Computed values

Si₂CGe in R3m, rhombohedral by PBE => density of states within about 0.2 eV of the Fermi energy 0.221 states/eV per atom, average Fermi velocity 6.899 10⁵ m/s
ordered PtS₀.₅Se₁.₅ in P3̄m1, trigonal, neutral S self-interstitial, simulation box of 36 atoms by PBE => density of states within about 0.4 eV of the Fermi energy 0.232 states/eV per atom
ordered InP₀.₂₅Sb₀.₇₅ in Cm, monoclinic by PBEsol => length of lattice vector a 14.91 angstrom, cell length b 4.494 angstrom, c-axis lattice parameter 7.792 angstrom, density 5.528 g/cm3, nearest-neighbor distance averaged over all atoms 2.685 angstrom, angle β between the conventional lattice vectors a and c 100.1 °
PtNiGe₂(100) surface in Pmn2₁, orthorhombic, film thickness 7.2 Å by PBEsol => specific surface energy 1.5 J/m^2
TiTaRu₂ in P4/mmm, tetragonal, neutral Ta vacancy, 32-atom supercell, referenced to the pure elements by r2SCAN (remark: doubtful: it includes the strain energy of another functional's geometry) => formation energy 0.7 eV
ordered Mg₀.₆Zn₀.₄O in C2/m, monoclinic by PBEsol => separation of the closest pair of atoms 2.100 angstrom
RuRhAl2, (110) film, about 10 Å thick, with Ge for the outermost Al by PBEsol => density of states within about 0.2 eV of the Fermi energy 0.469 states/eV per atom
tetradymite-type Sb₂SeTe₂, freestanding sheet, 2 monolayers by HSEsol => CBM depth below vacuum 4.4 eV